Computed values

Within DFT-r2SCAN, an In atom (bonded to 5 O; 3.77 Å from the defect) at an O vacancy (charge 0; the missing O was bonded to 3 In and 1 Zn; nearest metals In at 1.7 Å, In at 2.1 Å, Zn at 2.4 Å, In at 2.7 Å and Zn at 3.1 Å) in non-crystalline In–Ga–Zn oxide with [In]:[Ga]:[Zn] = 4:2:3 (remark: not checked against measurements; a learned potential made the glass; it may ionize in a larger cell; with the core hole its sign may differ) is found to have an initial-state ΔBE(In 1s) vs. the In mean in the defect-free film of -0.07 eV and an initial-state In 1s core-level shift (CLS) from the same atom's binding energy in the pristine structure of 0.15 eV. Within LC-ωPBE-D3(BJ)/SMD//B3LYP-D4, H3O⁺-promoted acid hydrolysis of the B–O bond of the B(OH)2–OSi(OH)3 cluster in water (model of borosilicate glass) (1 M etchant, 3 more waters treated explicitly, associative channel) (remark: this method missed its lab check; the change with temperature is unreliable; probably too high, as the hydronium must stay beside the bond) is found to have a decadic logarithm of the Eyring–Polanyi rate per bond in s⁻¹ at 80 °C with etchant at 1 mol dm⁻³ of -0.4 and a decadic logarithm of the Eyring–Polanyi rate per bond in s⁻¹ at 160 °C with etchant at 1 mol dm⁻³ of 0.1. Within HSE06-D3(BJ)//r²SCAN+rVV10, the reaction O-H* + SiMe3(NMe2) → O-SiMe2(NMe2)* + CH4 (first ligand exchange) on α-cristobalite SiO2(101) with single silanols (one OH per surface Si) at 4.9 per nm² (slab model with a 1.63 nm² lateral cell) (remark: not checked against measurements) is found to have a ΔE_ads before reaction (negative if bound) of -1.01 eV, an E_rxn (separated products vs. separated reactants) of -1.87 eV, a reaction energy at the most stable site found, from separated reactants to separated products of -2.03 eV, an energy of the adsorbed products relative to the separated reactants, before desorption of -1.99 eV and a ΔE_des of the gaseous product of 0.12 eV. Within RPBE on r²SCAN geometries, a zinc interstitial in C1 Ti1 in No. 225 (remark: not checked against measurements; it pushes an atom of C off its site) is found to have an E_sol(Zn) vs. bulk Zn of 5.64 eV. the reaction chain-C6* → CCCC* + C2* on Si-terminated MnP-type RhSi(011) (axes b < a < c) (chain-C6: a chain of bare carbon atoms) was studied in r²SCAN+rVV10//rev-vdW-DF2 (remark: not checked against measurements), where its ΔrE for separately adsorbed species equals 0.48 eV. Pd1 Sc1 Sn1 in No. 190 (after r2SCAN structural relaxation) was studied in DFT-r2SCAN, where its (ρ₀λ)_a, constant mean free path equals 76.3 ×10⁻¹⁶ Ω m², its ρλ along the c axis at constant λ equals 21.9 ×10⁻¹⁶ Ω m² and its resistivity-mean free path product ρλ in the constant-λ approximation (from the orientationally averaged conductivity) equals 41.7 ×10⁻¹⁶ Ω m². Within ωB97X-D3(BJ), gaseous MoO2FCl⁻ (doublet, anion of: chlorofluorodioxomolybdenum) is found to have an O–Mo–O valence angle of 117 deg. Within TASK on r²SCAN geometries, Fd-3m Ge with [Te_Ge] = 1.4×10²¹ cm⁻³ (3.12% of lattice sites) (neutral dopants in a periodic supercell, undoped r2SCAN lattice parameters, without SOC, CBM taken at L) (remark: the same calculation in HSE06 missed its lab check; the band is ill-defined at some k-points; the mass is rough, as the band is strongly mixed; the sampled k-points may miss some valleys) is found to have an electron optical effective mass of 0.248 m_0 and an unscreened Drude plasma energy of 3.90 eV.